ScGa2AlN4 in Cmmm, No. 65, +1% biaxial strain in the (010) plane by DFT (r2SCAN) => volume 9.8 Å³/atom
V2PdN in R-3m, No. 166 by DFT-LDA => volume 11.1 Å³/atom